Calculated properties

Compound & Space group & System & Method & Remark & Result \\
\hline
monoclinic HfO2 & P21/c & interstitial N & HSE06 & a lower state may be missing; a further charge may be stable; this method missed its lab check & max. stable charge state q 3 e \\
C-type Y₂O₃ & - & W_Y, substitutional site 8a, coordination number 6 with O ligands, mean bond length at the site 2.28 Å & r2SCAN with HSE06 band edges & - & max. stable charge state q 3 e \\
tungstenite (WS₂) & P6₃/mmc, #194 & Ta_W & HSE06 & this method missed its lab check & max. stable charge state q 0.00 e; lowest stable defect charge state -1 e \\
zinc blende Ge₀.₅Si₀.₅ & F-43m, #216 & Ca_Ge & DD-RSH-CAM & a further charge may be stable & max. stable charge state q 0.00 e; lowest stable defect charge state -2 e \\
zinc-blende InP & F-43m & Mn on In's site & HSE06 & this method missed its lab check & max. stable charge state q 0.00 e; lowest stable defect charge state -1 e \\
monoclinic As2Se3 & P21/c & C on Se's site, on the 4e site with 2 As neighbours at a mean 2.41 Å & DD-RSH-CAM & a further charge may be stable; a lower state may be missing & max. stable charge state q 0.00 e; lowest stable defect charge state -2 e \\
zinc blende InAs & - & I_As & HSE06 & a further charge may be stable; this method missed its lab check & max. stable charge state q 2 e; lowest stable defect charge state 0.00 e \\
wurtzite BeO & - & In_Be & HSE06 & this method missed its lab check & max. stable charge state q 1 e; lowest stable defect charge state -3 e \\
wurtzite InN & P6₃mc, #186 & Coᵢ & r2SCAN with HSE06 band edges & a lower state may be missing; a charge may not be stable; a further charge may be stable; this method missed its lab check & max. stable charge state q 3 e \\
2H-WSe₂ & - & Pd_W & DD-RSH-CAM & - & max. stable charge state q 1 e \\
ferroelectric TaLiO₃ & - & Mgᵢ & HSE06 & a lower state may be missing; the guest may have taken a host atom's site; a further charge may be stable; this method missed its lab check & max. stable charge state q 2 e \\
α-GeSe & Pnma, #62 & As_Ge & HSE06 & this method missed its lab check & max. stable charge state q 1 e; lowest stable defect charge state -1 e \\